{"formula": "rhombohedral Hf1 P1 Sc1 Se1", "sg": "R3m", "xc": "r2SCAN meta-GGA", "ratio of absorption cross-section to particle volume for a small sphere suspended in water at wavelengths of 400 to 700 nm [μm²/μm³]": 19, "ratio of absorption cross-section to particle volume for a small sphere suspended in water at wavelengths of 700 to 1350 nm [μm²/μm³]": 6.9}
{"formula": "HfZr5P6", "sg": "C2/m", "xc": "r2SCAN meta-GGA", "ratio of absorption cross-section to particle volume for a small sphere suspended in water at wavelengths of 400 to 700 nm [μm²/μm³]": 21, "ratio of absorption cross-section to particle volume for a small sphere suspended in water at wavelengths of 700 to 1350 nm [μm²/μm³]": 8.1}
{"formula": "TiNi5Ga2", "sg": "I4/mmm", "xc": "r2SCAN meta-GGA", "ratio of absorption cross-section to particle volume for a small sphere suspended in water at wavelengths of 400 to 700 nm [μm²/μm³]": 11, "ratio of absorption cross-section to particle volume for a small sphere suspended in water at wavelengths of 700 to 1350 nm [μm²/μm³]": 3.3}
{"formula": "Pt4Cu3Ga", "sg": "I4/mmm", "xc": "r2SCAN meta-GGA", "ratio of absorption cross-section to particle volume for a small sphere suspended in water at wavelengths of 400 to 700 nm [μm²/μm³]": 16, "ratio of absorption cross-section to particle volume for a small sphere suspended in water at wavelengths of 700 to 1350 nm [μm²/μm³]": 5.3}
{"formula": "orthorhombic B2 Co1 Cr2", "sg": "Immm", "xc": "r2SCAN meta-GGA", "ratio of absorption cross-section to particle volume for a small sphere suspended in water at wavelengths of 400 to 700 nm [μm²/μm³]": 12, "ratio of absorption cross-section to particle volume for a small sphere suspended in water at wavelengths of 700 to 1350 nm [μm²/μm³]": 3.0}
{"formula": "tetragonal Ir1 Y4 Zn3", "sg": "P4/mmm", "xc": "r2SCAN meta-GGA", "ratio of absorption cross-section to particle volume for a small sphere suspended in water at wavelengths of 400 to 700 nm [μm²/μm³]": 18, "ratio of absorption cross-section to particle volume for a small sphere suspended in water at wavelengths of 700 to 1350 nm [μm²/μm³]": 7.6}
{"formula": "Zr4In2N", "sg": "I41/amd", "xc": "r2SCAN meta-GGA", "ratio of absorption cross-section to particle volume for a small sphere suspended in water at wavelengths of 400 to 700 nm [μm²/μm³]": 13, "ratio of absorption cross-section to particle volume for a small sphere suspended in water at wavelengths of 700 to 1350 nm [μm²/μm³]": 4.5}
{"formula": "Y4Zn3Sn", "sg": "R-3m", "xc": "r2SCAN meta-GGA", "ratio of absorption cross-section to particle volume for a small sphere suspended in water at wavelengths of 400 to 700 nm [μm²/μm³]": 14, "ratio of absorption cross-section to particle volume for a small sphere suspended in water at wavelengths of 700 to 1350 nm [μm²/μm³]": 4.5}
{"formula": "tetragonal Ba1 Ge1 Pt1 Si2", "sg": "I4mm", "xc": "r2SCAN meta-GGA", "ratio of absorption cross-section to particle volume for a small sphere suspended in water at wavelengths of 400 to 700 nm [μm²/μm³]": 15, "ratio of absorption cross-section to particle volume for a small sphere suspended in water at wavelengths of 700 to 1350 nm [μm²/μm³]": 5.4}
{"formula": "tetragonal Pd4 Ti1 Zn3", "sg": "I4/mmm", "xc": "r2SCAN meta-GGA", "ratio of absorption cross-section to particle volume for a small sphere suspended in water at wavelengths of 400 to 700 nm [μm²/μm³]": 10, "ratio of absorption cross-section to particle volume for a small sphere suspended in water at wavelengths of 700 to 1350 nm [μm²/μm³]": 3.6}
{"formula": "tetragonal Ag5 Ga4", "sg": "I4/mmm", "xc": "r2SCAN meta-GGA", "ratio of absorption cross-section to particle volume for a small sphere suspended in water at wavelengths of 400 to 700 nm [μm²/μm³]": 7.0, "ratio of absorption cross-section to particle volume for a small sphere suspended in water at wavelengths of 700 to 1350 nm [μm²/μm³]": 1.6}
{"formula": "monoclinic Ag2 Y1 Zn2", "sg": "C2/m", "xc": "r2SCAN meta-GGA", "ratio of absorption cross-section to particle volume for a small sphere suspended in water at wavelengths of 400 to 700 nm [μm²/μm³]": 17, "ratio of absorption cross-section to particle volume for a small sphere suspended in water at wavelengths of 700 to 1350 nm [μm²/μm³]": 6.0}
{"formula": "Ac3SiSe2", "sg": "Immm", "xc": "r2SCAN+rVV10", "ratio of absorption cross-section to particle volume for a small sphere suspended in water at wavelengths of 400 to 700 nm [μm²/μm³]": 14, "ratio of absorption cross-section to particle volume for a small sphere suspended in water at wavelengths of 700 to 1350 nm [μm²/μm³]": 13}
{"formula": "Pt6AgZn10", "sg": "P-31m", "xc": "r2SCAN meta-GGA", "ratio of absorption cross-section to particle volume for a small sphere suspended in water at wavelengths of 400 to 700 nm [μm²/μm³]": 24, "ratio of absorption cross-section to particle volume for a small sphere suspended in water at wavelengths of 700 to 1350 nm [μm²/μm³]": 2.2}
{"formula": "monoclinic Ag5 Ga4 In2", "sg": "C2/m", "xc": "r2SCAN meta-GGA", "ratio of absorption cross-section to particle volume for a small sphere suspended in water at wavelengths of 400 to 700 nm [μm²/μm³]": 10, "ratio of absorption cross-section to particle volume for a small sphere suspended in water at wavelengths of 700 to 1350 nm [μm²/μm³]": 2.1}
{"formula": "Sr2Cu7Al12", "sg": "P-3", "xc": "r2SCAN meta-GGA", "ratio of absorption cross-section to particle volume for a small sphere suspended in water at wavelengths of 400 to 700 nm [μm²/μm³]": 12, "ratio of absorption cross-section to particle volume for a small sphere suspended in water at wavelengths of 700 to 1350 nm [μm²/μm³]": 3.9}
{"formula": "orthorhombic B2 Fe5 Y1", "sg": "Immm", "xc": "r2SCAN meta-GGA", "ratio of absorption cross-section to particle volume for a small sphere suspended in water at wavelengths of 400 to 700 nm [μm²/μm³]": 14, "ratio of absorption cross-section to particle volume for a small sphere suspended in water at wavelengths of 700 to 1350 nm [μm²/μm³]": 4.7}
{"formula": "Li2Ce2Ge3", "sg": "Cmcm", "xc": "r2SCAN meta-GGA", "ratio of absorption cross-section to particle volume for a small sphere suspended in water at wavelengths of 400 to 700 nm [μm²/μm³]": 12, "ratio of absorption cross-section to particle volume for a small sphere suspended in water at wavelengths of 700 to 1350 nm [μm²/μm³]": 4.9}
{"formula": "In2GaTe4", "sg": "I-42m", "xc": "r2SCAN+rVV10", "ratio of absorption cross-section to particle volume for a small sphere suspended in water at wavelengths of 400 to 700 nm [μm²/μm³]": 6.7, "ratio of absorption cross-section to particle volume for a small sphere suspended in water at wavelengths of 700 to 1350 nm [μm²/μm³]": 5.8}
{"formula": "LaMg5In7", "sg": "Imm2", "xc": "r2SCAN meta-GGA", "ratio of absorption cross-section to particle volume for a small sphere suspended in water at wavelengths of 400 to 700 nm [μm²/μm³]": 9.1, "ratio of absorption cross-section to particle volume for a small sphere suspended in water at wavelengths of 700 to 1350 nm [μm²/μm³]": 2.7}
{"formula": "rhombohedral Ir7 La3 Rh2", "sg": "R3̄m", "xc": "r2SCAN meta-GGA", "ratio of absorption cross-section to particle volume for a small sphere suspended in water at wavelengths of 400 to 700 nm [μm²/μm³]": 11, "ratio of absorption cross-section to particle volume for a small sphere suspended in water at wavelengths of 700 to 1350 nm [μm²/μm³]": 3.1}
{"formula": "tetragonal Pt3 Sc2 Y1", "sg": "P4/mmm", "xc": "r2SCAN meta-GGA", "ratio of absorption cross-section to particle volume for a small sphere suspended in water at wavelengths of 400 to 700 nm [μm²/μm³]": 31, "ratio of absorption cross-section to particle volume for a small sphere suspended in water at wavelengths of 700 to 1350 nm [μm²/μm³]": 5.8}
{"formula": "tetragonal Ag1 Au4 La2 Si3", "sg": "P4̄m2", "xc": "r2SCAN meta-GGA", "ratio of absorption cross-section to particle volume for a small sphere suspended in water at wavelengths of 400 to 700 nm [μm²/μm³]": 17, "ratio of absorption cross-section to particle volume for a small sphere suspended in water at wavelengths of 700 to 1350 nm [μm²/μm³]": 7.0}
{"formula": "tetragonal La1 Nb4 O6", "sg": "P4/mmm", "xc": "r2SCAN meta-GGA", "ratio of absorption cross-section to particle volume for a small sphere suspended in water at wavelengths of 400 to 700 nm [μm²/μm³]": 20, "ratio of absorption cross-section to particle volume for a small sphere suspended in water at wavelengths of 700 to 1350 nm [μm²/μm³]": 7.5}